First-principles data

Task: estimate the HSE06 hybrid DFT result for Sr12Lu23InO48 (Cm).
Answer: theoretical band gap with spin-orbit coupling 4.74 eV

Task: estimate the r²SCANh result for Cu16Cd8Si7CSe24S8 (Cm).
Answer: theoretical band gap with spin-orbit coupling 1.43 eV, density 5.24 g/cm³ and energy above competing phases 48 meV/atom

Task: estimate the r²SCANh result for BiSc16In15O48 (R3).
Answer: theoretical band gap with spin-orbit coupling 3.60 eV, density 5.81 g/cm³ and energy above competing phases 44 meV/atom

Q: What does r²SCANh give for Sc15W16SbN48 (R3)?
A: The theoretical band gap with spin-orbit coupling is 0.92 eV, the density is 7.92 g/cm³ and the energy above competing phases is 85 meV/atom.

Task: estimate the HSEsol result for SrMg8Cd7Te4Se12 (P1).
Answer: theoretical band gap with spin-orbit coupling 2.18 eV, density 4.53 g/cm³ and energy above competing phases 85 meV/atom

Task: estimate the HSE06 hybrid DFT result for LiSr8Cu15O16 (C2/m).
Answer: theoretical band gap with spin-orbit coupling 3.25 eV, density 5.40 g/cm³ and energy above competing phases 12 meV/atom

Q: What does HSEsol give for Ag16HgCd7Si8S32 (Cm)?
A: The theoretical band gap with spin-orbit coupling is 2.09 eV, the density is 4.76 g/cm³ and the energy above competing phases is 0 meV/atom.

Task: estimate the HSE06 hybrid DFT result for Pb7SnTe8 (Fm-3m).
Answer: theoretical band gap with spin-orbit coupling 0.00 eV

Q: What does HSE06+D3 give for Pb18ZrTiO22 (I4)?
A: The theoretical band gap with spin-orbit coupling is 2.27 eV, the density is 9.40 g/cm³ and the energy above competing phases is 21 meV/atom.

Q: What does HSE06 hybrid DFT give for Sr16Y8Ta7NbO48 (I4/m)?
A: The theoretical band gap with spin-orbit coupling is 5.21 eV.

Q: What does HSE06 hybrid DFT give for Li8Mg48Sc7GaO64 (I4/mmm)?
A: The theoretical band gap with spin-orbit coupling is 6.09 eV.

Q: What does HSE06 hybrid DFT give for TiSn7O16 (Pmmm)?
A: The theoretical band gap with spin-orbit coupling is 3.44 eV.

Task: estimate the HSE06 hybrid DFT result for Cu4CdZnSn2S8 (C2).
Answer: theoretical band gap with spin-orbit coupling 1.24 eV, density 4.61 g/cm³ and energy above competing phases 3 meV/atom

Task: estimate the HSE06 hybrid DFT result for CaCd7O8 (P-6m2).
Answer: theoretical band gap with spin-orbit coupling 1.33 eV, density 6.42 g/cm³ and energy above competing phases 19 meV/atom

Task: estimate the HSE06 hybrid DFT result for WSe11F72 (P-3).
Answer: theoretical band gap with spin-orbit coupling 6.51 eV

Task: estimate the HSE06 hybrid DFT result for Y15ScZr16O56 (R-3m).
Answer: theoretical band gap with spin-orbit coupling 4.35 eV

Task: estimate the HSEsol result for Mg8HgCd15Se16S8 (P1).
Answer: theoretical band gap with spin-orbit coupling 2.18 eV, density 4.79 g/cm³ and energy above competing phases 45 meV/atom

Task: estimate the r²SCANh result for CdZn15Ge16As8P24 (P1).
Answer: theoretical band gap with spin-orbit coupling 1.81 eV, density 4.53 g/cm³ and energy above competing phases 7 meV/atom

Q: What does r²SCANh give for Zn8HfSn15O40 (Cm)?
A: The theoretical band gap with spin-orbit coupling is 2.76 eV, the density is 6.25 g/cm³ and the energy above competing phases is 88 meV/atom.

Task: estimate the r²SCANh result for Ag8HgCd15Al8S32 (I-4).
Answer: theoretical band gap with spin-orbit coupling 2.37 eV, density 4.46 g/cm³ and energy above competing phases 1 meV/atom

Q: What does r²SCANh give for Bi8Ga16SeS31 (P1)?
A: The theoretical band gap with spin-orbit coupling is 2.49 eV, the density is 4.59 g/cm³ and the energy above competing phases is 0 meV/atom.

Q: What does r²SCANh give for Ca24Ti3GeO32 (Pm-3m)?
A: The theoretical band gap with spin-orbit coupling is 4.94 eV, the density is 3.38 g/cm³ and the energy above competing phases is 28 meV/atom.

Q: What does HSE06 hybrid DFT give for BiGa7Si8O28 (P1)?
A: The theoretical band gap with spin-orbit coupling is 4.89 eV.

Q: What does HSE06 hybrid DFT give for Sc31InO32(O2)16 (Cm)?
A: The theoretical band gap with spin-orbit coupling is 5.30 eV.

Task: estimate the HSEsol result for Cu12Nb4Te15S (R3m).
Answer: theoretical band gap with spin-orbit coupling 1.39 eV, density 6.28 g/cm³ and energy above competing phases 6 meV/atom

Task: estimate the r²SCANh result for Ca15PbGe16O48 (Cm).
Answer: theoretical band gap with spin-orbit coupling 2.79 eV, density 5.51 g/cm³ and energy above competing phases 77 meV/atom

Q: What does r²SCANh give for Be8Cd7PbGe16P32 (I-4)?
A: The theoretical band gap with spin-orbit coupling is 0.48 eV, the density is 4.18 g/cm³ and the energy above competing phases is 75 meV/atom.

Task: estimate the HSE06 hybrid DFT result for TlAl31N32 (P-43m).
Answer: theoretical band gap with spin-orbit coupling 4.39 eV

Task: estimate the HSE06 hybrid DFT result for BiIn17Al6O36 (P1).
Answer: theoretical band gap with spin-orbit coupling 2.34 eV

Q: What does HSE06 hybrid DFT give for BiSb7F40 (P-1)?
A: The theoretical band gap with spin-orbit coupling is 4.52 eV.

Q: What does HSE06 hybrid DFT give for Ca7HgHf12O32 (Cm)?
A: The theoretical band gap with spin-orbit coupling is 4.67 eV.

Task: estimate the r²SCANh result for Ga12Al4P15N (R3m).
Answer: theoretical band gap with spin-orbit coupling 1.97 eV, density 3.78 g/cm³ and energy above competing phases 80 meV/atom